Crystal	Space group	Theory	Result
hexagonal Sr₂CaI₆	P6̄2m	PBEsol	volume 34.9 A^3/atom
monoclinic TlCl₂Br	Cm	r2SCAN+D3(BJ)	electron band mass 0.50 mₑ